First-principles data

[LDA] PdPt3Sn4 in Pm: density of states N(E) averaged over approximately E_F ± 0.4 eV = 0.287 states/eV per atom
[optB88-vdW] Y2ScRh3Ni3In3 in Imm2, (010) in-plane biaxial strain of +1%: density of states N(E) averaged over approximately E_F ± 0.4 eV = 0.675 states/eV per atom
[rVV10] MnAsSe4 in P-1: density of states N(E) averaged over approximately E_F ± 0.4 eV = 0.422 states/eV per atom, spin polarisation near the Fermi level = 14.12 %, largest on-site spin moment = 2.777 μ_B
[AM05] Ti2NiPd2 in Cm: density of states N(E) averaged over approximately E_F ± 0.4 eV = 0.931 states/eV per atom
[r²SCAN] Sc4TiVNi6 in C2/m, external pressure of 15 GPa: density of states N(E) averaged over approximately E_F ± 0.4 eV = 0.725 states/eV per atom
[BEEF-vdW] NiPt5Cu4Ga2 in C2/m: density of states N(E) averaged over approximately E_F ± 0.4 eV = 0.477 states/eV per atom, mixing enthalpy with respect to Cmmm Ni3Cu2Ga and Cmmm Pt3Cu2Ga = -1.943 meV atom⁻¹
[optB88-vdW] BaMgN4 in C2: density of states N(E) averaged over approximately E_F ± 0.4 eV = 0.550 states/eV per atom
[r²SCAN] BaAuSnGe2 in I4mm: density of states N(E) averaged over approximately E_F ± 0.4 eV = 0.281 states/eV per atom, maximum phonon frequency at Γ (simulation cell) = 175.9 cm⁻¹, mixing enthalpy with respect to I4mm BaAuSn3 and I4mm BaAuGe3 = 10.51 meV atom⁻¹
[r²SCAN] PtPdNi2 in Cmmm: density of states N(E) averaged over approximately E_F ± 0.4 eV = 0.995 states/eV per atom, spin polarisation near the Fermi level = -62.29 %, largest on-site spin moment = 0.937 μ_B
[LDA] K2Ti2F4Br3Cl in I4mm: density of states N(E) averaged over approximately E_F ± 0.4 eV = 0.416 states/eV per atom, spin polarisation near the Fermi level = 92.70 %, largest on-site spin moment = 0.933 μ_B
[rev-vdW-DF2] TaMoB2 in C2: density of states N(E) averaged over approximately E_F ± 0.4 eV = 0.358 states/eV per atom
[HSE] Mg3Hf4Zr2 in P-1: density of states N(E) averaged over approximately E_F ± 0.4 eV = 0.456 states/eV per atom, maximum phonon frequency at Γ (simulation cell) = 245.9 cm⁻¹, mixing enthalpy with respect to R-3m MgZr2 and R-3m MgHf2 = 0.334 meV atom⁻¹
[HSE03+SOC] Hf2ZrTi3N6 in C2/m, uniaxial [100] strain of -0.8%: density of states N(E) averaged over approximately E_F ± 0.4 eV = 0.331 states/eV per atom, strain-induced change in total energy = 0.789 meV atom⁻¹, applied uniaxial stress (σ > 0 for tension) = -3.273 GPa
[HSE] Fe4SbAs in Imma: density of states N(E) averaged over approximately E_F ± 0.4 eV = 0.333 states/eV per atom, spin polarisation near the Fermi level = -24.19 %, largest on-site spin moment = 3.239 μ_B, mixing enthalpy with respect to P4/nmm Fe2As and P4/nmm Fe2Sb = 31.27 meV atom⁻¹
[r2SCAN+SOC] La3Y2LuSe3S3 in Cm: density of states N(E) averaged over approximately E_F ± 0.4 eV = 0.436 states/eV per atom, mixing enthalpy with respect to R3m LaYSeS and R3m LaLuSeS = 1.469 meV atom⁻¹
[r2SCAN+SOC] Ti8PbGe3 in Imm2, external pressure of 5 GPa: density of states N(E) averaged over approximately E_F ± 0.4 eV = 0.693 states/eV per atom
[WC] LuScTi4Co6 in I4/mmm: density of states N(E) averaged over approximately E_F ± 0.4 eV = 0.909 states/eV per atom, spin polarisation near the Fermi level = 6.86 %, largest on-site spin moment = 0.721 μ_B
[HSE03] Hf2SnSb3 in P-4m2: density of states N(E) averaged over approximately E_F ± 0.4 eV = 0.299 states/eV per atom
[HSE] Pt4AlGe3 in Pm: density of states N(E) averaged over approximately E_F ± 0.4 eV = 0.181 states/eV per atom, maximum phonon frequency at Γ (simulation cell) = 358.3 cm⁻¹
[HSE] Ni6In5Sn in R32, shear strain of +2.25% between the [0001] and [1-100] directions: density of states N(E) averaged over approximately E_F ± 0.4 eV = 0.348 states/eV per atom, strain-induced change in total energy = 1.357 meV atom⁻¹, shear stress component = 1.131 GPa
[GGA-PBEsol] L12 Pt3Cu in Pm-3m (remark: doubtful): density of states N(E) averaged over approximately E_F ± 0.4 eV = 0.833 states/eV per atom
[HSE03] LiCa2Mg3Au6 in Cmmm: density of states N(E) averaged over approximately E_F ± 0.4 eV = 0.310 states/eV per atom
[GAM] Ga2PN in P4/mmm: density of states N(E) averaged over approximately E_F ± 0.4 eV = 0.433 states/eV per atom, maximum phonon frequency at Γ (simulation cell) = 372.5 cm⁻¹
[WC] Ti3RuZnCd in I4/mmm: density of states N(E) averaged over approximately E_F ± 0.4 eV = 0.800 states/eV per atom
[GGA-PBEsol] Ru4AlSn3 in Im-3m: density of states N(E) averaged over approximately E_F ± 0.4 eV = 0.285 states/eV per atom, Voigt–Reuss–Hill shear modulus = 92.82 GPa, Young's modulus E in the Hill approximation = 241.8 GPa, maximum phonon frequency at Γ (simulation cell) = 254.8 cm⁻¹, mixing enthalpy with respect to Pm-3m RuAl and Pm-3m RuSn = -3.777 meV atom⁻¹, Poisson's ratio from the Hill-averaged bulk and shear moduli = 0.302
[GGA-PBEsol] SrCaSb4 in P-1: density of states N(E) averaged over approximately E_F ± 0.4 eV = 0.315 states/eV per atom
[AM05+U] SrCdCu4O6 in Pmm2, +3.6% biaxial (001) strain at constant perpendicular cell length: density of states N(E) averaged over approximately E_F ± 0.4 eV = 0.311 states/eV per atom
[HSE12+SOC] TiW2N3 in P63mc: density of states N(E) averaged over approximately E_F ± 0.4 eV = 0.372 states/eV per atom
[rMS-RPBEl] Pd2InF8 in C2/m, uniaxial [010] strain of +1%: density of states N(E) averaged over approximately E_F ± 0.4 eV = 0.218 states/eV per atom
[GGA-PBEsol] SrRu2GeAs in I4mm (remark: doubtful: it relaxed to a cell whose proportions differ from the given one's by over 8%): density of states N(E) averaged over approximately E_F ± 0.4 eV = 0.493 states/eV per atom
[r²SCAN] LuHf3Pd4 in Cm: density of states N(E) averaged over approximately E_F ± 0.4 eV = 0.621 states/eV per atom, mixing enthalpy with respect to Cmcm LuPd and Cmcm HfPd = 14.62 meV atom⁻¹
[WC] L12 VRh3: density of states N(E) averaged over approximately E_F ± 0.4 eV = 0.745 states/eV per atom